P63/mcm Ti5Si3(10-10) on R3m NiS(11-20) by r2SCAN+rVV10 -> work of separation (WoS) 3.85 J/m^2, shortest nearest-neighbor distance across the interface 2.22 Å, contact potential -1.77 eV
BaNiCrS3 (#63) by r2SCAN+SOC -> magneto-crystalline anisotropy energy density K_MCA 0.20 MJ/m³, E_MAE 0.075 meV per magnetic atom
SnIrTe4 (#12) by r2SCAN+rVV10 -> principal EFG component V_zz at the Ir site 7.27 ×10²¹ V/m², EFG asymmetry parameter η at the Ir site 0.32, modulus of the iridium nuclear quadrupole coupling e²Qq/h 144 MHz, highest NQR transition frequency for Ir 72.9 MHz
Ti2TaPd9 (#123) by r2SCAN+SOC -> magneto-crystalline anisotropy energy density K_MCA -0.44 MJ/m³, E_MAE -0.25 meV per magnetic atom
TaWIr2 (#123) by r2SCAN meta-GGA -> principal EFG component V_zz at the Ir site -2.29 ×10²¹ V/m², EFG asymmetry parameter η at the Ir site 0.56, modulus of the iridium nuclear quadrupole coupling e²Qq/h 45.2 MHz, highest NQR transition frequency for Ir 23.7 MHz
Mn2ScO6 (P-31m) by HSE06 hybrid DFT -> maximum absolute local magnetic moment on Mn (atomic-sphere integration) 2.70 μ_B, maximum absolute local magnetic moment on O (atomic-sphere integration) 0.38 μ_B
TiFe2Al5 (#139) by r2SCAN meta-GGA -> stiffness constant D in the magnon dispersion E = Dq² 255 meV Å², exchange stiffness 4.0 pJ/m
NbIrAl2 (#123), iridium-193 Mössbauer spectra by r2SCAN meta-GGA -> quadrupole splitting ΔE_Q of Ir 1.58 mm/s, principal EFG component V_zz at the Ir site 10.3 ×10²¹ V/m², EFG asymmetry parameter η at the Ir site 0.00
V5Ru6Ir (#71), iridium-193 Mössbauer spectra by r2SCAN meta-GGA -> quadrupole splitting ΔE_Q of Ir -0.35 mm/s, principal EFG component V_zz at the Ir site -2.27 ×10²¹ V/m², EFG asymmetry parameter η at the Ir site 0.13
LaYZn2As2O2 (P4mm), Gd on La's site, in the growth that favours it most by r2SCAN with HSE06 band edges -> formation energy with the Fermi level at midgap -0.07 eV
amorphous Al3O3N, N on O's site, mean over sites by HSE06 hybrid DFT (remark: this method missed its lab check in oxides; a learned potential made the glass) -> vertical (Franck–Condon) 0 → -1 transition level above the VBM 3.11 eV, E_C − E_t, vertical transition 0 → -1 1.46 eV, vertical (Franck–Condon) -1 → 0 transition level above the VBM 0.40 eV, E_C − E_t, vertical transition -1 → 0 4.10 eV
Ag4AuZn3 (#25), gold-197 Mössbauer spectra by r2SCAN meta-GGA -> quadrupole splitting ΔE_Q of Au 0.36 mm/s, principal EFG component V_zz at the Au site 3.34 ×10²¹ V/m², EFG asymmetry parameter η at the Au site 0.39